Formula & Symmetry & Functional & Remark & Result \\
\hline
In$_{2}$SnBi$_{3}$ & P2$_{1}$/m & r2SCAN+rVV10 & - & d$_{NN}$(In–Sn) 3.01 Å; d$_{NN}$(In–Bi) 3.11 Å; d$_{NN}$(Sn–Bi) 3.12 Å \\
Ca$_{3}$Zn$_{8}$Ga$_{3}$ & Immm & r2SCAN & - & average QTAIM atomic volume of Ca 13.9 Å^3; average QTAIM atomic volume of Zn 19.3 Å^3; average QTAIM atomic volume of Ga 20.6 Å^3 \\
TlNiS & P2$_{1}$/c & r2SCAN+rVV10 & - & avg. Bader charge (Tl) 0.47 e; avg. Bader charge (Ni) 0.32 e; avg. Bader charge (S) -0.79 e \\
Zr$_{5}$Co$_{2}$Au$_{2}$ & Cmce & r2SCAN & - & ε″ (interband, 0.5 eV) 82; ε″ (interband, 0.75 eV) 61; ε″ (interband, 1 eV) 43; ε″ (interband, 1.25 eV) 34; ε″ (interband, 1.5 eV) 33; ε″ (interband, 2 eV) 24 \\
Ac4PdO7 & C2/m & r2SCAN & - & electron effective mass along the b axis 0.19 m_0; effective mass of electrons at an angle of 6° to the crystallographic a axis 1.1 m_0; electron m* at 6° relative to the a–b plane normal 13 m_0 \\
RhGa$_{4}$Al & I4/mcm & r2SCAN & - & worst-axis ρ$_{0λ}$ 20.5 ×10⁻¹⁶ Ω m² \\
MgCrSe$_{2}$ & P4/mmm & r2SCAN & - & real part ε$_{1}$ of the complex permittivity for 633 nm light 2.8; imaginary part of the dielectric constant at a wavelength of 633 nm 0.62 \\
Sc$_{2}$W$_{2}$C$_{3}$ & C2/m & r2SCAN & - & atomic volume 12.9 Å^3/atom \\
CaAgAl & Pnma & r2SCAN & - & d$_{NN}$(Ag–Al) 2.67 Å; d$_{NN}$(Ca–Ag) 3.08 Å \\
VS & P6$_{3}$/mmc & r2SCAN & - & principal component of the electric field gradient at the vanadium site -1.24 ×10²¹ V/m²; η$_{Q}$(V) 0.22; magnitude of C$_{Q}$(V) 1.55 MHz; highest-frequency V NQR line 0.331 MHz; principal component of the electric field gradient at the sulfur site 0.71 ×10²¹ V/m²; η$_{Q}$(S) 0.69 \\
ZrO$_{2}$ & Pnma & r2SCAN & - & avg. Bader charge (Zr) 2.67 e; avg. Bader charge (O) -1.34 e \\
BaSr$_{4}$Au$_{2}$O$_{8}$ & I4/mmm & r2SCAN & - & energy separation ΔE to the next valence band 0.12 eV \\
TaNbMo$_{6}$ & Amm2 & r2SCAN & - & atomic volume 16.1 Å^3/atom \\
YZrGa$_{4}$ & Immm & r2SCAN & - & Y 4d PDOS per atom integrated over occupied states 2.2; E$_{F}$-referenced center of mass of the occupied Y 4d partial DOS -2.32 eV; Zr 4d PDOS per atom integrated over occupied states 3.0; E$_{F}$-referenced center of mass of the occupied Zr 4d partial DOS -1.80 eV; Ga 4s PDOS per atom integrated over occupied states 0.9; E$_{F}$-referenced center of mass of the occupied Ga 4s partial DOS -7.64 eV \\
CaAgP$_{3}$O$_{9}$ & P-1 & r2SCAN & - & elastic stiffness constant C$_{45}$ 4.3 GPa; elastic stiffness constant C$_{46}$ 2.8 GPa; elastic stiffness constant C$_{56}$ 2.1 GPa \\
TiV$_{3}$Al$_{2}$C$_{2}$ & P3m1 & r2SCAN & - & Ti 3d PDOS per atom integrated over occupied states 2.9; E$_{F}$-referenced center of mass of the occupied Ti 3d partial DOS -2.47 eV; V 3d PDOS per atom integrated over occupied states 3.9; E$_{F}$-referenced center of mass of the occupied V 3d partial DOS -2.54 eV; Al 3p PDOS per atom integrated over occupied states 2.3; E$_{F}$-referenced center of mass of the occupied Al 3p partial DOS -3.25 eV \\
Ti2CuGa & P4/mmm & r2SCAN & - & ε″ (interband, 3 eV) 11; ε″ (interband, 5 eV) 9.4 \\
La2Pd3PtGa2 & P3m1 & r2SCAN & metallic, and in good metals electrons carry most of the heat & K/G 2.99; longitudinal sound velocity 3.85 km/s; transverse sound velocity 1.85 km/s; average acoustic velocity 2.08 km/s; Debye temperature T$_{D}$ 226 K; theoretical minimum κ$_{L}$ 0.56 W/(m K) \\
CaMgPt$_{2}$Ga & I-4m2 & r2SCAN & - & ε″ (interband, 0.5 eV) 51; ε″ (interband, 0.75 eV) 26; ε″ (interband, 1 eV) 27; ε″ (interband, 1.25 eV) 26; ε″ (interband, 1.5 eV) 16; ε″ (interband, 2 eV) 12 \\
Mo2Mn4Zn3C3 & C2/c & r2SCAN & - & total magnetic moment per atom 0.00 μ_B/atom \\
K2MnCrCl6 & I4/m & HSE06 & - & theoretical VBM–CBM gap 3.10 eV \\
Zr$_{6}$Ir$_{5}$Cu & Immm & r2SCAN & - & N(E$_{F}$) 0.83 per eV per atom \\
EuZn$_{2}$P$_{2}$ & P-3m1 & r2SCAN & - & real part ε$_{1}$ of the complex permittivity for 633 nm light 13; imaginary part of the dielectric constant at a wavelength of 633 nm 3.4 \\
La$_{3}$Pd & Pnma & r2SCAN & - & volume-normalised absorption cross-section of a small spherical particle in water over 400–700 nm 22 μm²/μm³; volume-normalised absorption cross-section of a small spherical particle in water over 700–1350 nm 3.8 μm²/μm³ \\
TmNiGe2 & Cmcm & r2SCAN & - & Tm 5d PDOS per atom integrated over occupied states 2.2; E$_{F}$-referenced center of mass of the occupied Tm 5d partial DOS -3.12 eV; Ni 3d PDOS per atom integrated over occupied states 8.9; E$_{F}$-referenced center of mass of the occupied Ni 3d partial DOS -2.50 eV; Ge 4s PDOS per atom integrated over occupied states 1.3; E$_{F}$-referenced center of mass of the occupied Ge 4s partial DOS -9.43 eV \\
C11H12Cl2N2OS & P-1 & r2SCAN+rVV10 shifted to the HSE06 gap & - & long-wavelength index of refraction 1.77; ε$_{∞}$ 3.14; refractive index at a wavelength of 589 nm 1.82; birefringence Δn at long wavelengths 0.145; birefringence Δn at 589 nm 0.162; V-number 24 \\
Ba3Pd8Au & R3m & r2SCAN & - & average QTAIM atomic volume of Ba 22.5 Å^3; average QTAIM atomic volume of Pd 19.5 Å^3; average QTAIM atomic volume of Au 23.6 Å^3 \\
MgCrN$_{2}$ & P6$_{3}$/mmc & r2SCAN & - & magnitude of C$_{Q}$(Cr) 16.1 MHz; highest-frequency Cr NQR line 8.77 MHz; principal component of the electric field gradient at the nitrogen site -1.97 ×10²¹ V/m²; η$_{Q}$(N) 0.07; magnitude of C$_{Q}$(N) 0.973 MHz; highest-frequency N NQR line 0.746 MHz \\
BaPd2InSn & P4/nmm & r2SCAN & - & D(E$_{F}$) with spin-orbit interaction 0.45 per eV per atom \\
Tl$_{3}$Zn$_{2}$MnF$_{9}$ & P-3m1 & r2SCAN+U & - & T$_{CW}$ -8.2 K \\
Ni$_{9}$CuZn$_{2}$ & P4/mmm & r2SCAN & - & color coordinate L* 84; a* (CIELAB colour) 0.00; b* (CIELAB color) 5; CIELAB chroma 5 \\
Ti$_{2}$ON$_{2}$ & P1 & r2SCAN + spin-orbit coupling & - & SOC-induced valence-band spin splitting 0.00 meV; spin-orbit-induced spin splitting in the conduction band 0.00 meV \\